{"compound": "MgSiAsP", "space_group": "Cc", "method": "HSE06", "computed band gap [eV]": 1.86}
{"compound": "C₁₂H₁₂CuN₂O₈", "space_group": "P1̄", "method": "r2SCAN+rVV10", "computed band gap [eV]": 1.71}
{"compound": "K₂In₃GaBr₆", "space_group": "C2/m", "method": "HSE06", "computed band gap [eV]": 2.62}
{"compound": "La₁₀Ge₃Se₇", "space_group": "C2/m", "method": "HSE06", "computed band gap [eV]": 0.00}
{"compound": "RbMgInBr₄", "space_group": "P2₁/m", "method": "r2SCAN+rVV10", "computed band gap [eV]": 3.18}
{"compound": "AmTaF7", "space_group": "P21/m", "method": "HSE06", "computed band gap [eV]": 1.23}
{"compound": "Cu₆MnTaS₈", "space_group": "P4̄m2", "method": "HSE06", "computed band gap [eV]": 1.16}
{"compound": "C₁₆H₁₄Cu₂I₂S₂", "space_group": "P1̄", "method": "r2SCAN+rVV10", "computed band gap [eV]": 2.64}
{"compound": "C₁₂H₈F₂N₂", "space_group": "P2₁/c", "method": "HSE06", "computed band gap [eV]": 2.51}
{"compound": "TmPtP", "space_group": "P6̄m2", "method": "HSE06", "remark": "4f levels left out", "computed band gap [eV]": 0.00}
{"compound": "Ba₂AgBi₂", "space_group": "C2/m", "method": "HSE06", "computed band gap [eV]": 0.00}
{"compound": "Ba₃Sb₂P", "space_group": "P6̄2m", "method": "r2SCAN+rVV10", "computed band gap [eV]": 0.51}
{"compound": "KBa3BiO6", "space_group": "R-3c", "method": "r²SCAN", "computed band gap [eV]": 2.28}
{"compound": "Sr₂YAu₄Ga₃", "space_group": "P4̄m2", "method": "r²SCAN", "computed band gap [eV]": 0.00}
{"compound": "BaSr₄Fe₅O₁₅", "space_group": "Cmmm", "method": "HSE06", "computed band gap [eV]": 0.00}
{"compound": "Cs₂CeTb₂Se₆", "space_group": "C2/m", "method": "HSE06", "remark": "4f levels left out", "computed band gap [eV]": 2.08}